Computed values

## Ti substituting for Si at the (101) twin boundary in MnP-type NiSi, most stable site, one solute atom per 1.01 nm²
DFT (r2SCAN) results
shortest Ti-Ni distance from the solute: 2.41 Å
shortest Ti-Si distance from the solute: 2.77 Å
Bader charge of the Ti solute: 1.47 e
Voronoi volume of the Ti solute: 14.7 Å³